Simulation summary

Ti in place of one W atom in the top plane of the W(110) surface
functional: rev-vdW-DF2
height of Ti above the clean surface's top atoms: 0.11 Å
displacement of Ti from the lattice site: 0.11 Å
distance from Ti to the nearest W: 2.78 Å
Bader charge of Ti: 1.01 e
largest displacement of a host atom: 0.04 Å

single Ti_Sc defect 2.6 Å beneath the Sc-terminated ScSi(010) surface, axes c < a < b
functional: rev-vdW-DF2
height of Ti above the clean surface's top atoms: -2.58 Å
displacement of Ti from the lattice site: 0.05 Å
distance from Ti to the nearest Si: 2.69 Å
distance from Ti to the nearest Sc: 3.13 Å
Bader charge of Ti: 1.07 e
largest displacement of a host atom: 0.08 Å